Computed values

| Crystal | Symmetry | Case | Functional | Remark | Adsorption energy per N atom (against ½ N2, negative if bound, without zero-point energy) [eV] |
|---|---|---|---|---|---|
| cubic Ag | Fm-3m | suspended (111)-oriented film, 1.19 nm in thickness,, 5-atomic-layer slab, ordered N adsorption on the top side at a coverage of 6.9 × 10¹⁴ atoms/cm² | PBEsol on rescaled r2SCAN geometries | not checked against measurements | 2.98 |